Simulation summary

crystal  space group  system  functional  result
Cd3HgTl4Cl4  I-42m  -1.2% biaxial strain in the (001) plane  HSE06 hybrid DFT  density of states within about 0.4 eV of the Fermi level 0.103 states/eV per atom; energy relative to the unstrained cell 1.219 meV/atom; mean in-plane stress, positive in tension -0.496 GPa
L12 Pd3V  -  -  rev-vdW-DF2  density of states within about 0.4 eV of the Fermi level 1.059 states/eV per atom; spin polarisation near the Fermi level 74.09 %; largest spin moment on one atom 1.301 μB